Calculations on interstitial H (charge +1; 3.3 Å into the amorphous SiO2 from the interface; nearest its centre are H at 0.0 Å, O at 1.0 Å and O at 2.2 Å) in a stack of monoclinic HfO2(001) film on an amorphous SiO2 substrate with PBEsol on HSE06 geometries (remark: atoms' shifts narrowly missed their lab check; one small model of the interface) yield a defect-induced Si 2p core-level binding-energy shift without final-state effects, for an individual atom 3.7 Å from the defect centre of 0.71 eV, a defect-induced O 1s core-level binding-energy shift without final-state effects, for an individual atom 3.8 Å from the defect centre of 0.32 eV, a defect-induced O 1s core-level binding-energy shift without final-state effects, for an individual atom 4.0 Å from the defect centre of 0.42 eV and a defect-induced Si 2p core-level binding-energy shift without final-state effects, for an individual atom 4.1 Å from the defect centre of 0.26 eV.
With PBEsol on HSE06 geometries, we obtain for an O vacancy (charge 0; 5.6 Å into the amorphous SiO2 from the interface; nearest its centre are Si at 1.3 Å, Si at 1.4 Å and O at 2.3 Å) in a stack of SiO2 on (001)-oriented Si0.5Ge0.5 strained to match the silicon lattice (remark: atoms' shifts narrowly missed their lab check; one small model of the interface; the alloy is an ordered stand-in) an initial-state contribution to the defect-induced Si 2p binding-energy shift ΔE_B of an individual atom 4.0 Å from the defect center (algebraically lower of 2 distinct shifts at that distance) of 0.00 eV and an initial-state ΔBE(Si 2p) due to the defect (avg. of 2 atoms, higher ΔBE of 2 site types 4.0 Å from defect center) of 0.12 eV.